WZ AlAs, (10-10)-oriented surface, thickness t = 14.0 Å by PBE+D3(BJ) -> ionization energy 5.22 eV; vs observed: AlAs (F-43m): ionisation energy = 6 eV
PdSi (space group Pmmn), (001)-oriented surface, thickness t = 10.0 Å by DFT (PBEsol) -> mean distance to the nearest neighbour 2.427 Å, distance between the film's outermost nuclei 8.102 Å, shortest distance between two atoms 2.370 Å
Zr2SiGeO8 (space group I-4) by r2SCAN meta-GGA -> computed band gap 4.63 eV
Al, (0001) surface slab, thickness ≈ 12 Å, Cu substituted for the outermost Al by DFT (PBE) -> work function 4.60 eV
YScInN3 (space group Imm2), (010) surface, 7.1 Å film by PET-OMAD-S (machine-learned potential) -> surface energy 1.01 J/m²
Mo$_{3}$SeS$_{5}$, atomically thin sheet by SCAN (remark: doubtful) -> electron affinity 4.20 eV
GeBi$_{2}$S$_{2}$Te$_{2}$ (space group R-3m) by DFT (PBE) -> volume 27.6 Å³ per atom
Ti$_{2}$Ag (space group I4/mmm), (001)-oriented surface, thickness t = 17.9 Å by DFT-LDA -> mean distance to the nearest neighbour 2.782 Å, distance between the film's outermost nuclei 15.70 Å, shortest distance between two atoms 2.738 Å